{"compound": "PbSnRh", "space_group": "Cmce, #64", "system": "1 + 1 superlattice", "method": "MACE-MPA-0 (machine-learned potential)", "mean atomic volume [Å^3/atom]": 22.3}